Simulation summary

formula & space group & functional & remark & enthalpy of mixing ΔH$_{mix}$ from the Pm end members W$_{3}$MoSe$_{4}$Te$_{4}$ and W$_{3}$MoSe$_{4}$S$_{4}$ [meV per atom] \\
\hline
W$_{3}$MoSe$_{4}$TeS$_{3}$ & Pm, #6 & HSEsol & doubtful: it includes the strain energy of another functional's geometry & 9.497 \\
W$_{3}$MoSe$_{4}$Te$_{2}$S$_{2}$ & Pm, #6 & GGA-PBEsol & doubtful: it includes the strain energy of another functional's geometry & 16.12 \\